LaN2 (P-1) by HSE06 hybrid DFT => density 6.32 g/cm³, energy above competing phases 103 meV/atom
Mn3Fe8Si5 (Pm-3m) by r2SCAN meta-GGA => largest atomic moment 2.88 μB, magnetisation 0.00 T, size of the spin polarisation at Fermi level 0.00 %, lead of parallel spins over the best other order -29 meV per magnetic atom
CaBi2Te4 (R-3m) by r²SCAN+rVV10 (remark: without LO-TO splitting) => highest zone-center phonon 200 cm⁻¹
Sb2Se3 (antimony(III) selenide) (R-3m) by HSE06+D3 => magnetic moment 0.00 μB per atom
LiHfS2 (R3m) by r²SCAN+rVV10 => density 5.88 g/cm³, energy above competing phases 80 meV/atom, cohesive energy 5.28 eV/atom, states at Fermi level 0.31 per eV per atom
Ag3Se4Cl (R3m) by HSEsol, of the electrons alone, at long wavelengths => birefringence 0.349, refractive index 2.481
ZnGeAsP (I2_12_12_1) by Boltzmann equation in r²SCAN => share of the lattice thermal conductivity that is tunnelling between modes at 300 K by the Boltzmann equation in r2SCAN 0.43 %, ratio of the best direction's lattice thermal conductivity to the worst's at 300 K by the Boltzmann equation in r2SCAN 1.05, lattice thermal conductivity in its worst direction at 300 K by the Boltzmann equation in r2SCAN 22.04 W/(m K), mean width of the phonons, as a share of their frequency, at 300 K by the Boltzmann equation in r2SCAN 0.74 %, mean lattice thermal conductivity at 300 K by the Boltzmann equation in r2SCAN 22.50 W/(m K)
Li4Ni3Ti3Sb2O16 (Cm) by r²SCAN+U => largest atomic moment 1.67 μB, magnetisation 0.00 T, lead of parallel spins over the best other order -4 meV per magnetic atom
PtAu2Sn4 (R-3m) by r²SCAN+rVV10 => magnetic moment 0.00 μB per atom
ilmenite-type zinc metatitanate by r²SCAN+U => shear modulus 62 GPa, Young's modulus 168 GPa
Li4Mn3Fe(BO3)4 (P1) by HSE06, on the structure from r²SCAN+U, of the electrons alone, at long wavelengths => birefringence 0.046, refractive index 1.732
CaRhAs2 (Cmcm), start: r²SCAN by G₀W₀@r²SCAN => lifetime of electrons at 2 eV by G0W0 7.74 fs, inelastic mean free path of electrons at 2 eV by G0W0 4.7 nm, lifetime of holes at 2 eV by G0W0 5.2 fs, inelastic mean free path of holes at 2 eV by G0W0 1.4 nm, inelastic mean free path of electrons at 5 eV by G0W0 1.0 nm